Task: estimate the HSE06 hybrid DFT result for an O vacancy with one H 2.7 Å away (charge 0; as H on metal; the missing O was bonded to 3 In; the metals nearest to the vacant site are In at 1.7 Å, Zn at 2.4 Å, In at 2.5 Å, Zn at 2.5 Å and Zn at 3.2 Å) in amorphous InZnO_x (In/Zn = 2/1) (remark: not checked against measurements; a learned potential made the glass; the structure isn't a minimum in HSE06; it may ionize in a larger cell).
Answer: relative energy referenced to the average of the two adjacent charge states (if positive, not stable at any Fermi level) 1.16 eV

Q: What does harmonic transition-state theory on RPBE//rev-vdW-DF2 give for the reaction HCOOH* → HCOO* + H* on Mo(110) precovered with 5.3 I per nm² (1.12 nm² cell) (remark: the layer rearranges into a higher form than its reference, and a lower one may exist; the reactant is unbound in this method, so this means little)?
A: The log10 k_fwd (s⁻¹) at 200 °C is 13.0, the log10 k_fwd (s⁻¹) at 300 °C is 13.1 and the log10 k_fwd (s⁻¹) at 400 °C is 13.1.

Task: estimate the rev-vdW-DF2 result for SiH3SiHSiH3 adsorbed on Si-terminated tetragonal MoSi2(112) precovered with 3.6 (Cp) per nm² (lateral cell area: 1.65 nm²) (remark: the layer rearranges into a higher form than its reference, and a lower one may exist; the search may have missed a lower arrangement of the layer).
Answer: sum of net atomic Bader charges over the adsorbate -0.05 e, ΔWF on adsorption 0.05 eV and upper end of the adsorbate's harmonic vibrational spectrum 2171 cm^-1

Task: estimate the rev-vdW-DF2 on r2SCAN+rVV10 geometries result for the reaction Si-CH3 + CH3OH → Si-OCH3 + CH4 of one molecule with one Si-CH3 bond in Si₂₇C₁₈O₄₅H₅₄ model of porous organosilicate glass (SiCOH) with two methyls for every three silicon atoms (site selected as typical, Si–C distance 1.84 Å, first shell of 3 O and 1 C for the attacked Si, 3 H and 1 Si for the leaving C, Si–C–neighbor angles 109°, 111°, 112°) (remark: barely checked against measurements; the glass is a bond-switching model; probably about 0.2 eV too low, to judge by coupled cluster on molecules).
Answer: transition state energy E_TS (referenced to the free gas and pristine glass) 1.65 eV and E_TS − E(lowest state of the molecule beside the bond) 2.16 eV

Task: estimate the r2SCAN with semicore states result for an In atom (bonded to 6 O at 2.19 to 2.37 Å) in amorphous In-Ga oxide (In:Ga = 3:1) (defect-free, quenched sample 6) (remark: such values missed their lab check, which had only other elements; a learned potential made the glass).
Answer: C_Q(¹¹⁵In) 195 MHz

Q: What does DFT-LDA give for antipolar orthorhombic (Pbca) ZrO2 with La on 6.25% of the cation sites and F on 3.12% of the anion sites (stress-free, one quasi-random Zr30La2O62F2 cell) (remark: not checked against measurements)?
A: The energy referenced to the polar Pca21 structure is -7.7 meV per formula unit.

Task: estimate the B3LYP-D4/C-PCM result for the second transition state in the aqueous cleavage of the Si-H bond of SiH-H on an edge of a ten-atom cage cut from silicon and capped with H, as on a (100) face (a cluster model of silicon) by OH⁻ with N(CH3)4⁺ (3 further explicit waters, etchant at 1 mol/L, its parts already together, associative path; at this point: Si-H breaks).
Answer: Si–H_LG distance (LG: leaving group) 2.455 Å and imaginary frequency magnitude 128 cm^-1

Q: What does r2SCAN meta-GGA give for amorphous indium gallium zinc oxide (In:Ga:Zn = 1:2:1 in atomic ratio) with interstitial fluorine (net charge -1, threefold-coordinated fluoride, F–Ga distance 2.03 Å, F–In distances 2.32 and 2.58 Å) (remark: a learned potential made the glass)?
A: The harmonic wavenumber of the highest localised defect vibration (host immobilised) is 329 cm^-1 and the Bader charge of that F is -0.81 e.

Task: estimate the r2SCAN+rVV10 result for the etch step (*Si)2SiBr2 + F2(g) → (*Si)SiBr2F + *SiF (F2 breaking the Si-Si back bond; once the site has reacted with 1 Br2) on bromine-passivated Si(100)-2×1 surface with one bromine atom on each dimer atom (1.18 nm² slab model) (remark: includes the strain of a crowded layer; one ligand starts as a bridge to another atom; other bonds change too).
Answer: outward dipole difference per cell, μ_final − μ_initial, between the surfaces after and before the step, with any gaseous product desorbed -0.02 e Å

Task: estimate the LAK on r2SCAN geometries result for an O atom (bonded to 3 In and 1 Zn at 1.98 to 2.28 Å) in amorphous In-Ga-Zn-O (In:Ga:Zn = 2:1:1) (defect-free, melt-quenched sample 8) (remark: such values missed their lab check; a learned potential made the glass).
Answer: ¹⁷O quadrupole coupling C_Q (eQV_zz/h) 1.56 MHz

Task: estimate the HISS result for a Si dangling bond (backed by three Si, a centre of the Pb family) with Al in place of the Si near the interface of interface model 3 of SiO₂ on Si(001) (z = 0.9 Å into Si, with z = 0 at interface 1) (remark: one site in one model; a hybrid's energy for a metal is a doubtful reference; not checked against measurements).
Answer: passivation reaction energy (negative if exothermic) exchanging atoms with fcc Al and Si (Fermi level at mid-gap of Si) -0.01 eV

Q: What does GGA-PBEsol give for α-In₂Se₃-prototype monolayer AlGaS₂Se (top to bottom S-Ga-Se-Al-S) (AbCaB form (two octahedral metals, centred middle anion) strained to the polar lattice, vs. polar form with the bottom metal fourfold) (remark: not checked against measurements)?
A: The total energy minus that of the polar structure is -106.39 meV per 5-atom cell.

Task: estimate the r2SCAN+rVV10 result for the reaction O-Pd(acac)* + N2H4 → O-Pd(NHNH2)* + Hacac (co-reactant's ligand exchange; following O-H* + Pd(acac)2 → O-Pd(acac)* + Hacac; the grafted Pd is bonded to one O and one OH of the surface) on α-cristobalite SiO2(101) with 4.9 single silanols per nm² (1.63 nm² cell).
Answer: saddle-point distance R(H···O) of the bond formed in the reaction 1.03 Å, saddle-point distance R(Pd···N) of the bond formed in the reaction 1.98 Å, TS bond length of the scissile N-H bond 1.78 Å, interatomic Pd-O distance at the TS for the shorter of two bonds that break 2.06 Å and interatomic Pd-O distance at the TS for the longer of two bonds that break 2.10 Å

Task: estimate the RPBE//rev-vdW-DF2 result for the reaction Ru(Me-amd)2(CO)2* → Ru(Me-amd)2(CO)* + CO* on Al-terminated RuAl(100) precovered with 1.9 CH3CH(CH2)CH3 per nm² (1.61 nm² cell, Me-amd: N,N'-dimethylacetamidinate) (remark: the saddle has no imaginary mode on a rigid slab; DFT didn't follow the whole path).
Answer: transition-state level on the energy profile, with the gas-phase reactant as zero 1.02 eV

Task: estimate the HSE06 ΔSCF on r2SCAN geometries result for an In atom (with a share of the trapped electrons; neighbours O at 2.09, 2.11 and 2.25 Å; nearest metal In at 2.89 Å; 1.64 Å from the defect) at an O vacancy (charge 0; the missing O was bonded to 3 In; nearest metals In at 1.6 Å, In at 1.9 Å, In at 2.3 Å, In at 3.3 Å and In at 3.5 Å) in amorphous In-Ga oxide (In:Ga = 2:1) (remark: not checked against measurements; a learned potential made the glass).
Answer: In 3d chemical shift in binding energy, referenced to the average of all In sites in the defect-free film -0.42 eV

Task: estimate the r2SCAN on HSE06 geometries result for Ir in an interstitial position in α-alumina (charge -2, spin 1/2, about C1 symmetry, nucleus: Ir with 4 Al at 2.21 to 2.53 Å and 4 O at 2.28 to 2.51 Å, part of the defect and with the most spin) (remark: a lower, rearranged state exists).
Answer: spin-up minus spin-down electron count in the atom's Voronoi cell 0.639 electrons

Q: What does HSE06 hybrid DFT give for a Zr dopant on a Nb site in ferroelectric lithium niobate?
A: The nearest-neighbour distance d_NN of Zr (neighbour: O), charge +1 is 1.97 Å and the zirconium displacement from the lattice site in the +1 charge state is 0.16 Å.

Q: What does HSE06 on r2SCAN geometries give for a Ga atom (bonded to 4 O; 2.62 Å from the defect) at interstitial H (charge +1; as a hydroxyl; nearest metals Zn at 2.4 Å, Zn at 2.4 Å, Zn at 2.4 Å, Ga at 2.6 Å and Zn at 2.8 Å) in amorphous GaZnO_x (Ga/Zn = 1/2) (remark: such values missed their lab check; a learned potential made the glass; includes a lasting rearrangement of the glass)?
A: The ⁷¹Ga NMR quadrupolar coupling parameter C_Q is 10.5 MHz.

Q: What does RPBE on r2SCAN geometries give for V substituting for W in amorphous Ta₄₀W₃₅Si₂₅ (arithmetic mean over sites) (remark: not checked against measurements; a learned potential made the glass; only 2 sites gave a value)?
A: The substitution energy relative to bulk V and bulk W is -0.47 eV.

Task: estimate the PBEsol on HSE06 geometries result for Pd on Al's site in wurtzite AlN in P63mc (charge +1, spin 1, about C3v symmetry, nucleus: Pd with 4 N at 2.00 to 2.05 Å, part of the defect and with the most spin) (remark: transition-metal guests' couplings missed their lab check; the orbital term is left out, and may be large).
Answer: b(¹⁰⁵Pd) [A∥ = a + 2b] 21.9 MHz

Task: estimate the PBEsol on rescaled r2SCAN geometries result for a free-standing 1.19 nm thick (111) film of Au in Fm-3m (5 atomic layers, with 6.8 N atoms/nm² adsorbed in an ordered layer on the top face, 300 K, current along [10-1]) (remark: not checked against measurements).
Answer: width-normalised Sharvin conductance G_Sh/W 8.10 G₀/nm, G_ballistic/A 0.532 ×10¹⁵ S/m², ballistic conductance per area normalized to the bulk value 0.580, electrical conductivity normalized to the bulk value for the same constant relaxation time 0.390 and ballistic conductance normalised by that of the bare film for the same transport direction 0.566

Q: What does PBEsol (partly with r2SCAN force constants) + T-matrix and Boltzmann transport give for a Fe dopant on an In site in bixbyite indium oxide (In(S₆) site, +1 charge state, 4 unpaired electrons, without free-carrier scattering, defect density 1×10^20 cm^-3) (remark: the same calculation in r2SCAN missed its lab check on dopants that give free carriers; the defect's scattering is probably a little low; leaves out scattering by the defect's spin or reorientation; the change in the bonds probably reaches beyond the atoms calculated)?
A: The lattice thermal conductivity κ_L at 200 K is 17.7 W/(m K), the lattice thermal conductivity κ_L at 400 K is 8.32 W/(m K) and the lattice thermal conductivity κ_L at 600 K is 5.70 W/(m K).

Task: estimate the rev-vdW-DF2//r2SCAN+rVV10 result for the ligand transfer F* + Si(CH3)3(NMe2) → NMe2* + SiF(CH3)3, which hands NMe2 to a top Al atom (originally bonded to 6 F) on α-AlF₃(011̄2) at the hexacoordinated surface site (A = 1.92 nm² per surface cell) (remark: r2SCAN+rVV10 missed its lab check on barriers; a higher saddle may lie on the way; the barrier may be largely the molecule's release from another site).
Answer: E(TS) − E(adsorbed state) 0.92 eV, saddle-point energy relative to the separated reactants -0.27 eV, reverse barrier from the adsorbed products 0.86 eV and overall barrier including desorption (largest rise from any state to a later one) 1.45 eV

Task: estimate the r2SCAN+rVV10 result for one He atom in amorphous Hf2Si2O5N2 (at one cell's lowest site, centred 2.97 Å from the nearest atom of the undisturbed glass, closest contact He to O 2.98 Å, at rest) (remark: a learned potential made the glass).
Answer: Bader charge on He -0.02 e, max. glass-atom displacement 0.01 Å and strain energy E_strain of the host glass 0.00 eV